Computed values

## Hf2PbBaO6 in Pm
GGA-PBEsol results
ρ_calc: 9.317 g/cc
mean nearest-neighbour distance: 2.162 Å
unit-cell parameter a: 4.139 Å
length of lattice vector b: 5.849 Å
c-axis lattice parameter: 5.871 Å
interaxial angle β in the conventional cell: 90.34 °

## SnGeO3 in Amm2
MACE-MPA-0 (machine-learned potential) results
remark: without LO-TO splitting
highest optical phonon frequency at Γ: 670 cm^-1

## Ag3Rh3Sb2 in P4mm, keeping the Co3Ag3Sb2 lattice
GGA-PBE results
average DOS within approximately ±0.2 eV of the Fermi level: 0.539 states/eV per atom

## Zn5CdS5Se in P3m1
PBE+D3 results
remark: without LO-TO splitting
highest optical phonon frequency at Γ: 367 cm^-1

## VCr2Te4 in C2/m, -2% equibiaxial strain in (001)
GGA-PBEsol results
longest Cr–neighbour distance in the first coordination sphere: 2.947 Å
perpendicular strain ε_⊥ along the (001) normal: 1.063 %

## ZnHgTe2 in P3m1, +1.5% equibiaxial strain in (0001)
GGA-PBE results
volume: 33.8 Å³/atom

## Ti2MoN3 in P-3m1
PET-MAD-S 1.6 (machine-learned potential) results
remark: without LO-TO splitting
highest optical phonon frequency at Γ: 587 cm^-1

## ZrW2TaS8 in Pmm2
GFN1-xTB (tight binding) results
average DOS within approximately ±0.4 eV of the Fermi level: 0.501 states/eV per atom
G_Hill: 23.70 GPa
Hill-averaged Young's modulus: 62.57 GPa
isotropic Poisson ratio (VRH): 0.320

## trihafnium tetranitride in Fd-3m
GLLB-SC results
electron effective mass m*: 0.37 m₀

## cadmoselite (cadmium(II) selenide)
PBE+SOC results
C44: 12.68 GPa
isotropic Poisson ratio (VRH): 0.352
v_L (polycrystal): 3.466 km/s
polycrystalline transverse sound velocity: 1.657 km/s
θ_D from elastic constants: 179.1 K
experimental value: C44 = 13.2 GPa, Poisson's ratio = 0.37, longitudinal speed of sound = 3.86 km/s (300 K), transverse speed of sound = 1540 m/s (hexagonal, class 6mm, piezoelectrically stiffened shear mode v4D), Debye temperature = 181 K

## zinc-blende ZnS in F-43m
r²SCAN results
bulk modulus B_0: 80 GPa
experimental value: bulk modulus = 77.1 GPa (sphalerite, 298 K, adiabatic)

## zirconium silicon sulfide in P4/nmm
GGA-PBEsol results
lowest ω_opt(Γ) (< 0 if imaginary): 133.8 cm^-1